Computed values

At the r²SCAN level, Si2CGe (Fmm2) shows a longest distance from Si to its first shell of neighbours of 1.925 Å.

At the HSE03 level, trigonal Cd2Mn2SeTe3 (P3m1) (remark: not the ground state) shows a volume of 32 Å³/atom.

According to SevenNet-0 (machine-learned potential), trigonal lithium hexafluorotitanate (Li2TiF6) (P-31m) has a shear modulus (Hill average) of 31.42 GPa, a Young's modulus (Hill average) of 79.35 GPa, an elastic constant C11 of 92.70 GPa, an elastic constant C12 of 31.54 GPa, an elastic constant C13 of 36.13 GPa and an elastic constant C33 of 111.6 GPa.

At the PBEsol level, rhombohedral zinc silicon arsenide (ZnSiAs2) (R3m) (ε_biax = -2% in the (11-20) plane) shows a density of states within about 0.2 eV of the Fermi level of 0.140 states/eV per atom, an energy relative to the unstrained cell of 6.164 meV/atom and a mean in-plane stress, positive in tension of -2.298 GPa.